Simulation summary

[DFT (r2SCAN)] Bi6Sb4SeS (C2/m): D_calc = 8.428 g/cm^3, average nearest-neighbour interatomic distance = 3.079 Å, lattice parameter along the a axis = 7.724 Å, b-axis lattice constant = 12.86 Å, unit-cell parameter c = 7.749 Å, β angle of the conventional unit cell = 108.5 °